{"formula": "ordered Cd0.25Hg0.25Zn0.5Te", "sg": "P-42m, no. 111", "xc": "Stillinger-Weber (force field)", "lowest optical-branch frequency at the BZ center (negative for an imaginary mode) [cm^-1]": 65.01}
{"formula": "Ga2SeS2", "sg": "Cm, no. 8", "xc": "PET-MAD-S 1.6 (machine-learned potential)", "volume [Å3/atom]": 25.1}